a mean-field microkinetic model on r2SCAN+rVV10//rev-vdW-DF2 (worse than guessing on published processes) predicts that thermal ALD of Ni2Al3 on Al-terminated Ni2Al3(10-11) using Ni(PF3)4, Al(CH3)3 and H2 in sequence (doses: 10 Pa for 2 s then 100 Pa for 10 s then 100 Pa for 10 s, with 5 s purges) (remark: this model missed its lab check; saturation is unsure, as dense layers rebuild the surface; no growth of Ni2Al3, with solid C favoured; that may be false, as this functional puts deposition too far uphill; the co-reactant alone keeps depositing its own metal) has a net Al growth per cycle at 300 °C of 0.77 atoms/nm² and a net Ni growth per cycle at 300 °C of 0.00 atoms/nm².
rev-vdW-DF2 gives In6 supported on trimethylsilylated α-cristobalite SiO2(101) with OSiMe3 and OH surface densities of 2.4 and 2.4 nm⁻², respectively (lowest form found, unreacted with the surface) (remark: the same calculation in r2SCAN+rVV10 missed its lab check; may include a change of the surface itself) a per-atom atomization energy of the supported cluster, to free atoms and the bare surface of 1.60 eV and a reaction energy for dissociation into adsorbed fragments of 3 and 3 atoms of 2.68 eV.
r2SCAN+rVV10 on rev-vdW-DF2 geometries predicts that an ordered monolayer of the carboxylic acid C8H8O2 (R-COOH → RCOO* + H*, R = benzyl, H* on a surface anion) on clean (001) surface of monoclinic WO3 (remark: this kind of calculation missed its lab check; at one density or more, protons moved, so the layer isn't quite the equation's product) has a packing density with the lower energy per molecule (1.84 vs. 3.69) of 3.69 molecules/nm².
RPBE//r2SCAN+rVV10 predicts that the reaction Si2H6(g) → SiH3* + SiH3* (dissociative adsorption; SiH3 goes to the Ga atom and SiH3 to the As atom) at the two atoms of one dimer (bare Ga and bare As) on clean GaAs(001)-c(4×4)α surface (the dimer is the middle one of its block, 1.28 nm² cell) (remark: not checked against measurements) has an E_ads before reaction (negative = bound) of 0.28 eV and an E_rxn (product vs. separated reactants) of -0.14 eV.
HSE06 on r2SCAN geometries gives an O atom (bonded to 2 Ga and 2 Zn; 3.08 Å from the defect) at an O vacancy (charge +2; the missing O was bonded to 2 In and 1 Zn; nearest metals In at 2.2 Å, In at 2.3 Å, Zn at 2.5 Å, Zn at 2.9 Å and Ga at 3.5 Å) in amorphous phase of In-Ga-Zn-O with 2:1:2 cation stoichiometry (remark: such values missed their lab check; a learned potential made the glass) a NQCC C_Q for ¹⁷O of -3.30 MHz.
transition-state theory on ωB97M-V//r2SCAN+rVV10 gives the reaction AsH2C(CH3)3(g) + CH3* → AsHC(CH3)3* + CH4(g) (exchange with a surface group; the molecule's H atom bonds to the surface group's C atom, and the rest of the molecule stays on the surface) at a surface In atom on otherwise adsorbate-free InAs(110) surface (a neighbouring As bears H, 1.57 nm² cell) (remark: not checked against measurements) a log10 of the rate coefficient in s⁻¹ for crossing the barrier out of the adsorbed state at 400 °C of 2.7, a log10 of the rate coefficient in s⁻¹ for crossing the barrier out of the adsorbed state at 550 °C of 4.5 and a log10 of the rate coefficient in s⁻¹ for crossing the barrier out of the adsorbed state at 700 °C of 5.7.
transition-state theory on RPBE with r2SCAN+rVV10's prefactor gives a single titanium adatom on bare WC(0001) ending in W (remark: the same calculation in r2SCAN+rVV10 missed its lab check on barriers) a jump rate per path along the easiest diffusion direction at 25 °C of 1.3e+10 s⁻¹ and a jump rate per path along the easiest diffusion direction at 100 °C of 3.6e+10 s⁻¹.
LAK on r2SCAN geometries predicts that an O atom (bonded to 1 Ga and 2 Zn; 3.71 Å from the defect) at interstitial H (charge -1; as a hydroxyl; nearest metals Zn at 2.3 Å, Zn at 2.5 Å, Ga at 2.6 Å, Ga at 2.6 Å and Zn at 2.7 Å) in amorphous phase of In-Ga-Zn-O with 1:3:6 cation stoichiometry (remark: such values missed their lab check; a learned potential made the glass; it may ionize in a larger cell; metals trap two of the electrons, and in HSE06 such forms are almost never as stable as charge +1) has a NQCC C_Q for ¹⁷O of 4.78 MHz.
r2SCAN ΔSCF on r2SCAN+rVV10 geometries gives a surface Mo atom (bonded to H and 10 Mo; level with the adsorbate-free surface's top heavy atom) beside reacted W(NtBu)2(NMe2)2 (split into C10H24N3W (on Mo) and C2H6N (on Mo)) on adsorbate-free Mo(110) (coverage 0.65 per nm²) (remark: its lab check passed, but had no case like this; other products may be lower) a Mo 3d5/2 core-level binding energy (CLBE, Fermi-level reference, aligned to one measured peak) of 227.70 eV, an EB(Mo 3d5/2) − EB(substrate Mo 3d5/2) of -0.20 eV, a Mo 3d5/2 XPS shift due to initial-state effects, measured from the substrate's own peak of -0.06 eV and a relaxation contribution to the Mo 3d5/2 chemical shift with respect to the substrate peak of -0.14 eV.
binary-encounter-Bethe (BEB) theory on Hartree-Fock orbitals with an ωB97M-V threshold gives gaseous SiEt(NMe2)3 (name: tris(dimethylamino)(ethyl)silane) (remark: this method missed its lab check) a maximum total electron-impact ionization cross section of 31.5 Å².
r2SCAN+rVV10//rev-vdW-DF2 gives the reaction CCHCHCHCO* → CCHCHCHC* + O* on Ir(100) (remark: not checked against measurements) an energy of reaction with all species adsorbed separately of -0.24 eV.
HSE06 on r2SCAN+rVV10 geometries predicts that polar orthorhombic (Pca21) HfO2 with N on 3.12% of the anion sites and H on 3.12% of the anion sites (stress-free, Hf32O60N2H2 cell, uniform polarization reversal with the polar and spacer layers swapping roles) (remark: not checked against measurements; may be too low, as this method's own top may lie elsewhere; another path to the same state is lower) has a transition-state energy for polarization switching, relative to the initial polar state of 75.2 meV per formula unit.